Calculated properties

r²SCAN+rVV10 gives a two-dimensional (2D) nanosheet of MoSSe in P-3m1 (4 layers) an ionisation energy of 4.8 eV.